{"compound": "SmZnGa", "space_group": "P63/mmc", "method": "DFT-r2SCAN", "n(Sm 5d) per atom summed over filled states": 2.3, "normalized first moment of the occupied Sm 5d projected density of states about EF [eV]": -2.05, "n(Zn 3d) per atom summed over filled states": 9.9, "normalized first moment of the occupied Zn 3d projected density of states about EF [eV]": -7.40, "n(Ga 4s) per atom summed over filled states": 1.3, "normalized first moment of the occupied Ga 4s projected density of states about EF [eV]": -6.44}
{"compound": "BaLaAuTeSe2", "space_group": "Cmcm", "method": "r2SCAN+rVV10", "CBM effective mass [mₑ]": 0.84}
{"compound": "C6H18CoHgN4Sb2Se5", "space_group": "P-1, No. 2", "method": "r2SCAN+rVV10", "NN Sb–Se separation [Å]": 2.56, "NN Hg–Se separation [Å]": 2.60}
{"compound": "YbLiFr2I6", "space_group": "Fm-3m, No. 225", "method": "r2SCAN+rVV10", "max. NQR freq. (I) [MHz]": 76.9}
{"compound": "In4PtCa", "space_group": "Cmcm, No. 63", "method": "DFT-r2SCAN", "width of the photon-energy range with hyperbolic dispersion [eV]": 0.00, "mean imaginary part of the interband dielectric function from 800 to 2500 nm": 40}
{"compound": "Ag2Mg5Y", "space_group": "Immm, No. 71", "method": "DFT-r2SCAN", "single-crystal elastic constant C44 [GPa]": 36.6, "single-crystal elastic constant C55 [GPa]": 40.4, "single-crystal elastic constant C66 [GPa]": 39.6}
{"compound": "Tl2NaBr3", "space_group": "Immm, No. 71", "method": "r2SCAN+rVV10", "NN Na–Br separation [Å]": 2.94, "NN Tl–Br separation [Å]": 3.23}
{"compound": "Fe5Si3", "space_group": "Pbam, No. 55", "method": "DFT-r2SCAN", "maximum local spin magnetic moment μ_spin within a sphere [μB]": 2.48, "energy of the lowest competing magnetic order relative to the lowest altermagnetic order [meV per magnetic atom]": -61, "measured": "Fe5Si3 (D8_8 (Mn5Si3 type), P63/mcm): ordered moment = 1.05 μB (for Fe, 0 K, 4d site)"}
{"compound": "In2Mg2La", "space_group": "P4/nmm, No. 129", "method": "DFT-r2SCAN", "real part ε1 of the complex permittivity for 633 nm light": -1.6, "optical dielectric constant (imaginary part, 633 nm)": 22}
{"compound": "Rb3BrF2", "space_group": "Immm, No. 71", "method": "r2SCAN+rVV10", "average net Bader charge per Rb atom [e]": 0.87, "average net Bader charge per Br atom [e]": -0.83, "average net Bader charge per F atom [e]": -0.88}
{"compound": "scheelite-type yttrium vanadate", "method": "DFT-r2SCAN", "single-crystal elastic constant C16 [GPa]": 26.8}
{"compound": "PbAg2Rb3Cl9", "space_group": "P-3m1, No. 164", "method": "r2SCAN+rVV10", "worst-axis resistivity scaling figure of merit ρ0 × λ [×10⁻¹⁶ Ω m²]": 62.2}